First-principles data

Within DFT-PBE, HfZr3O8 in P-4m2 (-2% uniaxial strain along [001]) is found to have an energy relative to the unstrained cell of 3.970 meV/atom and a uniaxial stress, positive in tension of -5.528 GPa.
Within PET-OMAD-S (machine-learned potential), Sr₂TiRuO₆ in P4/mmm, no. 123 (+0.75% biaxial strain in the (001) plane) is found to have an energy relative to the unstrained cell of 1.376 meV/atom and a mean in-plane stress, positive in tension of 2.470 GPa.
In₃P₂As in Cm, no. 8 (-2% biaxial strain in the (001) plane) was studied in DFT-PBEsol, where its energy relative to the unstrained cell equals 8.284 meV/atom and its mean in-plane stress, positive in tension equals -2.534 GPa.
TaNbW₂S₈ in Pmm2, no. 25 (+4.5% biaxial strain in the (010) plane) was studied in DFT (LDA), where its energy relative to the unstrained cell equals 56.52 meV/atom and its mean in-plane stress, positive in tension equals 10.75 GPa.
Within PET-OMat-S (machine-learned potential), Ba₂TiRuO₆ in P4/mmm, no. 123 (+1.5% biaxial strain in the (100) plane) is found to have an energy relative to the unstrained cell of 4.932 meV/atom and a mean in-plane stress, positive in tension of 3.930 GPa.
gray arsenic (+1.2% uniaxial strain along [1-100]) was studied in PBE+D3(BJ), where its energy relative to the unstrained cell equals 1.082 meV/atom and its uniaxial stress, positive in tension equals 1.384 GPa.
MnFeTe2 in P-3m1 (-1% uniaxial strain along [0001]) was studied in CHGNet 0.3.0 (machine-learned potential), where its energy relative to the unstrained cell equals 0.294 meV/atom and its uniaxial stress, positive in tension equals -0.446 GPa.
Within DFT-PBEsol, rutile titanium dioxide (-1% uniaxial strain along [100]) is found to have an energy relative to the unstrained cell of 0.443 meV/atom and a uniaxial stress, positive in tension of -1.196 GPa.
Within DFT-PBE, zinc oxide (ZnO) in P4₂/mnm, no. 136 (+1% uniaxial strain along [001]) is found to have an energy relative to the unstrained cell of 0.614 meV/atom and a uniaxial stress, positive in tension of 1.227 GPa.
Within r2SCAN+D3(BJ), TaCl2I2 in Immm (+6.75% shear strain between [010] and [100]) is found to have an energy relative to the unstrained cell of 3.246 meV/atom and a shear stress of 0.501 GPa.
Ba₂ZrTiO₆ in P4/mmm, no. 123 (+1% uniaxial strain along [001]) was studied in DFT-PBEsol, where its energy relative to the unstrained cell equals 1.039 meV/atom and its uniaxial stress, positive in tension equals 2.631 GPa.
Al₇PAs₆ in Imm2, no. 44 (-1% biaxial strain in the (001) plane) was studied in DFT-PBE, where its energy relative to the unstrained cell equals 1.617 meV/atom and its mean in-plane stress, positive in tension equals -1.129 GPa.